Computed values

compound & symmetry & system & method & remark & result \\
\hline
alpha-quartz SiO2 & P3221 & B on Si's site next to interstitial K, charge +1, spin 1/2, about C1 symmetry, nucleus: O with 1 Si at 1.65 Å and 1 K at 2.44 Å, with the most spin & HSE & - & isotropic part of the ¹⁷O hyperfine tensor -39.9 MHz; ¹⁷O anisotropic hfi parameter (A∥ − a)/2 -133 MHz; e²qQ/h for ¹⁷O -15.6 MHz; electric field gradient asymmetry parameter 0.44; integrated spin magnetization in the atom's Voronoi volume 0.907 electrons; s contribution to the site's PAW-sphere spin magnetisation 0.012 electrons \\
pristine monoclinic HfO2(001) & - & surface Hf atom (bonded to 6 O, and to O of the adsorbate; 1.1 Å below the adsorbate-free surface's top heavy atom) beside intact adsorbed H2O, coverage 0.95 per nm² & HSE06 ΔSCF on r2SCAN+rVV10 geometries & its lab check passed, but had no case like this; the surface is metastable, as it has a lower form; its calibration, in a metal, may not carry over; at best metastable, as a reacted form is lower; less sure for a transition metal in a compound & Hf 4f7/2 core-level binding energy (CLBE, from the surface's pre-adsorption vacuum level, aligned to one measured peak) 22.25 eV \\